DFT results

compound & symmetry & functional & result \\
\hline
lukechangite-(Ce) (C$_4$Ce$_2$FNa$_3$O$_{12}$) & - & DFT-HSE06 & calculated bandgap energy 4.62 eV \\
Cl$_8$Fe$_2$Rb & No. 12 & r²SCAN+U+rVV10 & average partial charge on rubidium by Bader partitioning 0.89 e; average partial charge on iron by Bader partitioning 1.61 e; average partial charge on chlorine by Bader partitioning -0.51 e \\